First-principles data

Crystal; Case; Functional; Remark; Thermochemical threshold energy at 0 K [eV]
dissociative (e,2e) reaction of gas-phase RuOF3 leading to neutral RuOF2 and the F⁺ ion; -; ωB97M-V//ωB97X-D3(BJ); not checked against measurements; 20.36
H-atom loss on electron ionization of gaseous TiHF2 (products: TiF2⁺ + H + 2 e⁻); -; CCSD(T)//ωB97X-D3(BJ); not checked against measurements; 10.74
gas-phase dissociative ionization e⁻ + Rh(hfac)(cod) → Rh(hfac)⁺ + cod + 2 e⁻; cod: 1,5-cyclooctadiene, hfac: hexafluoroacetylacetonato; B2GP-PLYP-D3(BJ)//ωB97X-D3(BJ); not checked against measurements; 12.40
gas-phase dissociative electron attachment e⁻ + nPrSH → CH2CH2SH⁻ (as loosely held pieces) + CH3; parent molecule: 1-propanethiol; ωB97M-V//ωB97X-D3(BJ); not checked against measurements; 1.72